DFT results

1. LiMgAs [F-43m]: Boltzmann equation in r²SCAN+rVV10 share of the lattice thermal conductivity that is tunnelling between modes at 300 K by the Boltzmann equation in r2SCAN 1.03 %, ratio of the best direction's lattice thermal conductivity to the worst's at 300 K by the Boltzmann equation in r2SCAN 1.00, lattice thermal conductivity in its worst direction at 300 K by the Boltzmann equation in r2SCAN 11.13 W/(m K), mean width of the phonons, as a share of their frequency, at 300 K by the Boltzmann equation in r2SCAN 1.42 %, mean lattice thermal conductivity in r2SCAN with dispersion forces at 300 K 11.13 W/(m K)
2. ordered CuGa0.5Al0.5Se0.5S1.5 [P1]: Boltzmann equation in r²SCAN share of the lattice thermal conductivity that is tunnelling between modes at 300 K by the Boltzmann equation in r2SCAN 1.46 %, ratio of the best direction's lattice thermal conductivity to the worst's at 300 K by the Boltzmann equation in r2SCAN 1.11, lattice thermal conductivity in its worst direction at 300 K by the Boltzmann equation in r2SCAN 6.88 W/(m K), mean width of the phonons, as a share of their frequency, at 300 K by the Boltzmann equation in r2SCAN 2.76 %, mean lattice thermal conductivity at 300 K by the Boltzmann equation in r2SCAN 7.25 W/(m K)
3. ilmenite-type ZnGeO3 [R-3]: Boltzmann equation in r²SCAN share of the lattice thermal conductivity that is tunnelling between modes at 300 K by the Boltzmann equation in r2SCAN 3.85 %, ratio of the lattice thermal conductivity in r2SCAN with dispersion forces at 300 K in the best direction to that in the worst 1.5, lattice thermal conductivity in r2SCAN with dispersion forces at 300 K in the worst direction 7.13 W/(m K), mean width of the phonons, as a share of their frequency, in r2SCAN with dispersion forces at 300 K 1.8 %, mean lattice thermal conductivity in r2SCAN (with dispersion forces for layers and chains) at 300 K 9.52 W/(m K)
4. sillimanite (Al2SiO5) [Pnma]: Boltzmann equation in r²SCAN+rVV10 share of the lattice thermal conductivity that is tunnelling between modes at 300 K by the Boltzmann equation in r2SCAN 4.30 %, ratio of the best direction's lattice thermal conductivity to the worst's at 300 K by the Boltzmann equation in r2SCAN 2.23, lattice thermal conductivity in its worst direction at 300 K by the Boltzmann equation in r2SCAN 12.54 W/(m K), mean width of the phonons, as a share of their frequency, at 300 K by the Boltzmann equation in r2SCAN 0.85 %, mean lattice thermal conductivity in r2SCAN with dispersion forces at 300 K 18.3 W/(m K) [measured: thermal conductivity 9.1 W/(m K) (sillimanite, dense, approximate)]
5. ZnTiN2 [Pna21]: Boltzmann equation in r²SCAN share of the lattice thermal conductivity that is tunnelling between modes at 300 K by the Boltzmann equation in r2SCAN 0.89 %, ratio of the best direction's lattice thermal conductivity to the worst's at 300 K by the Boltzmann equation in r2SCAN 1.01, lattice thermal conductivity in its worst direction at 300 K by the Boltzmann equation in r2SCAN 24.64 W/(m K), mean width of the phonons, as a share of their frequency, at 300 K by the Boltzmann equation in r2SCAN 1.22 %, mean lattice thermal conductivity in r2SCAN at 300 K 24.76 W/(m K)
6. CaSn2O3 [Pnma]: Boltzmann equation in r²SCAN+rVV10 share of the lattice thermal conductivity that is tunnelling between modes at 300 K by the Boltzmann equation in r2SCAN 3.10 %, mean width of the phonons, as a share of their frequency, in r2SCAN at 300 K 2.2 %
7. Mg2GaAsN4 [Pmn21]: Boltzmann equation in r²SCAN share of the lattice thermal conductivity that is tunnelling between modes at 300 K by the Boltzmann equation in r2SCAN 0.38 %, ratio of the best direction's lattice thermal conductivity to the worst's at 300 K by the Boltzmann equation in r2SCAN 1.46, lattice thermal conductivity in its worst direction at 300 K by the Boltzmann equation in r2SCAN 45.71 W/(m K), mean width of the phonons, as a share of their frequency, at 300 K by the Boltzmann equation in r2SCAN 0.52 %, mean lattice thermal conductivity in r2SCAN at 300 K 59.2 W/(m K)
8. NbSe2I2 [C2/m]: Boltzmann equation in r²SCAN+rVV10 share of the lattice thermal conductivity that is tunnelling between modes at 300 K by the Boltzmann equation in r2SCAN 2.76 %, ratio of the best direction's lattice thermal conductivity to the worst's at 300 K by the Boltzmann equation in r2SCAN 6.03, lattice thermal conductivity in its worst direction at 300 K by the Boltzmann equation in r2SCAN 0.68 W/(m K), mean width of the phonons, as a share of their frequency, at 300 K by the Boltzmann equation in r2SCAN 1.55 %, mean lattice thermal conductivity at 300 K by the Boltzmann equation in r2SCAN 2.62 W/(m K)
9. RbSn3As3 [Pnma]: Boltzmann equation in r²SCAN share of the lattice thermal conductivity that is tunnelling between modes at 300 K by the Boltzmann equation in r2SCAN 5.73 %, ratio of the best direction's lattice thermal conductivity to the worst's at 300 K by the Boltzmann equation in r2SCAN 12.67, lattice thermal conductivity in its worst direction at 300 K by the Boltzmann equation in r2SCAN 0.24 W/(m K), mean width of the phonons, as a share of their frequency, at 300 K by the Boltzmann equation in r2SCAN 1.26 %, mean lattice thermal conductivity in r2SCAN at 300 K 1.3 W/(m K)
10. CaTa2N4 [Ama2]: Boltzmann equation in r²SCAN share of the lattice thermal conductivity that is tunnelling between modes at 300 K by the Boltzmann equation in r2SCAN 3.36 %, ratio of the best direction's lattice thermal conductivity to the worst's at 300 K by the Boltzmann equation in r2SCAN 2.40, lattice thermal conductivity in its worst direction at 300 K by the Boltzmann equation in r2SCAN 6.95 W/(m K), mean width of the phonons, as a share of their frequency, at 300 K by the Boltzmann equation in r2SCAN 1.65 %, mean lattice thermal conductivity at 300 K by the Boltzmann equation in r2SCAN 10.19 W/(m K), mean lattice thermal conductivity in r2SCAN at 300 K in grains of 20 nm 4.31 W/(m K)
11. Cu2HgSiSe4 [I-42m]: Boltzmann equation in r²SCAN+rVV10 share of the lattice thermal conductivity that is tunnelling between modes at 300 K by the Boltzmann equation in r2SCAN 8.26 %, ratio of the best direction's lattice thermal conductivity to the worst's at 300 K by the Boltzmann equation in r2SCAN 1.39, lattice thermal conductivity in its worst direction at 300 K by the Boltzmann equation in r2SCAN 1.04 W/(m K), mean width of the phonons, as a share of their frequency, at 300 K by the Boltzmann equation in r2SCAN 3.80 %, mean lattice thermal conductivity at 300 K by the Boltzmann equation in r2SCAN 1.31 W/(m K)
12. SrZnB2O5 [C2]: Boltzmann equation in r²SCAN share of the lattice thermal conductivity that is tunnelling between modes at 300 K by the Boltzmann equation in r2SCAN 8.54 %, ratio of the best direction's lattice thermal conductivity to the worst's at 300 K by the Boltzmann equation in r2SCAN 1.97, lattice thermal conductivity in its worst direction at 300 K by the Boltzmann equation in r2SCAN 2.12 W/(m K), mean width of the phonons, as a share of their frequency, at 300 K by the Boltzmann equation in r2SCAN 3.66 %, mean lattice thermal conductivity in r2SCAN at 300 K 2.97 W/(m K)
13. HgInPSe [R3m]: Boltzmann equation in r²SCAN share of the lattice thermal conductivity that is tunnelling between modes at 300 K by the Boltzmann equation in r2SCAN 3.00 %, ratio of the best direction's lattice thermal conductivity to the worst's at 300 K by the Boltzmann equation in r2SCAN 1.90, lattice thermal conductivity in its worst direction at 300 K by the Boltzmann equation in r2SCAN 1.31 W/(m K), mean width of the phonons, as a share of their frequency, at 300 K by the Boltzmann equation in r2SCAN 4.30 %, mean lattice thermal conductivity in r2SCAN at 300 K 2.1 W/(m K)
14. Zn2SiSe4 [I-42m]: Boltzmann equation in r²SCAN+rVV10 share of the lattice thermal conductivity that is tunnelling between modes at 300 K by the Boltzmann equation in r2SCAN 1.06 %, ratio of the best direction's lattice thermal conductivity to the worst's at 300 K by the Boltzmann equation in r2SCAN 1.53, lattice thermal conductivity in its worst direction at 300 K by the Boltzmann equation in r2SCAN 6.54 W/(m K), mean width of the phonons, as a share of their frequency, at 300 K by the Boltzmann equation in r2SCAN 0.98 %, mean lattice thermal conductivity at 300 K by the Boltzmann equation in r2SCAN 7.69 W/(m K)
15. LiGaSe2 [Pna21]: Boltzmann equation in r²SCAN share of the lattice thermal conductivity that is tunnelling between modes at 300 K by the Boltzmann equation in r2SCAN 1.00 %, ratio of the best direction's lattice thermal conductivity to the worst's at 300 K by the Boltzmann equation in r2SCAN 1.19, lattice thermal conductivity in its worst direction at 300 K by the Boltzmann equation in r2SCAN 7.11 W/(m K), mean width of the phonons, as a share of their frequency, at 300 K by the Boltzmann equation in r2SCAN 1.00 %, mean lattice thermal conductivity in r2SCAN at 300 K 7.7 W/(m K)
16. magnesium germanium arsenide (MgGeAs2) [I-42d]: Boltzmann equation in r²SCAN+rVV10 share of the lattice thermal conductivity that is tunnelling between modes at 300 K by the Boltzmann equation in r2SCAN 1.00 %, ratio of the lattice thermal conductivity in r2SCAN with dispersion forces at 300 K in the best direction to that in the worst 1.12, lattice thermal conductivity in r2SCAN with dispersion forces at 300 K in the worst direction 14.29 W/(m K), mean width of the phonons, as a share of their frequency, in r2SCAN with dispersion forces at 300 K 0.6 %, mean lattice thermal conductivity at 300 K by the Boltzmann equation in r2SCAN 14.85 W/(m K)